Simulation summary

CrVO4-type AlPO$_{4}$, V$_{P}^{×}$ defect, periodic cell with 48 atoms by GGA-PBEsol → net spin moment of the cell 5 μB, largest spin moment on one atom 1.183 μB